Simulation summary

transfer of one hydrogen atom from a ligand of adsorbed Ru(acac)3 onto the Ru(10-11) surface to leave adsorbed Ru(CH3C(O)CHC(CH2)O)(acac)2, acac: acetylacetonate | RPBE//rev-vdW-DF2 (remark: this method puts whole depositions too far uphill; close to its periodic image, so may depend on the cell's size) | Δ_rE for separately adsorbed species: -0.65 eV